- Cl4CuLi3 [R3m, #160], Te on the Cl site (Te_Cl) (site 4 of 4), on 1 of 16 sublattice sites: TASK net spin moment of the cell 1 μB, largest spin moment on one atom 0.244 μB
- AsLaORu [P4/nmm, #129], (100) facet, film 6.1 angstroms in thickness: r2SCAN density of states within about 0.2 eV of the Fermi level 0.512 states/eV per atom
- YCo4Sn2Ge4 [I-42m], (100) surface, 9.8 Å film: r2SCAN density of states within about 0.2 eV of the Fermi level 0.550 states/eV per atom
- Al4AuCo4CuIr2Mn4 [I-42m, #121]: TASK density of states within about 0.4 eV of the Fermi level 0.323 states/eV per atom, spin polarisation near the Fermi level 10.52 %, largest spin moment on one atom 3.821 μB
- CdInSbSe, (11-20) film, about 9 Å thick (on the ordered crystal's own axes), with Bi for the outermost Sb: HSE06 ionization energy 5.2 eV
- C3NS4Y8 [R-3m, #166], P on the S site (P_S) (site 2 of 2), on 1 of 8 sublattice sites: vdW-DF3-opt2 density of states within about 0.4 eV of the Fermi level 0.113 states/eV per atom
- AlBa2 [C2/m, #12], (010) facet, film 6.8 angstroms in thickness: r2SCAN surface energy 0.4 J/m²
- Ge2HfNi2Zr [Pmn21, #31]: PBEsol formation energy -0.8 eV per atom
- F8SiSr2 [C2/m, #12], (001) facet, film 13.1 angstroms in thickness: sX-LDA theoretical smallest direct gap 7.750 eV
- Sc3RhCo2Ge3 [Amm2]: PBEsol (remark: without LO-TO splitting) highest zone-center phonon 314 cm⁻¹
- Ga3RhY2, thin (10-10)-oriented layer, around 14 Å in thickness, indices relative to the ordered structure's axes, outermost Ga exchanged for Pb: r2SCAN density of states within about 0.2 eV of the Fermi level 0.419 states/eV per atom
- ScY2Zn [P4mm, #99]: LDA (remark: doubtful: it includes the strain energy of another functional's geometry) formation energy -0.1 eV per atom